With HSE06 ΔSCF on r2SCAN+rVV10 geometries, we obtain for a C atom (in C7H9O2Si; bonded to H and 2 C; one of 5 alike) of the adsorbed product of the step O-SiPh(OMe)2* + H2O → O-SiPh(OH)(OMe)* + MeOH (earlier: SiPh(OMe)3 binds at O-H and loses OMe as MeOH) on (101)-oriented α-cristobalite SiO2 with a single-silanol surface concentration of 4.9 × 10¹⁴ cm⁻² (coverage 0.61 per nm²) (remark: not checked against measurements; the product may have lower forms) a core-level C 1s binding-energy shift (relative to C bonded to H and 2 C in gaseous SiPh(OMe)3, 1.39 and 1.40 Å from its heavy neighbours) of 0.16 eV.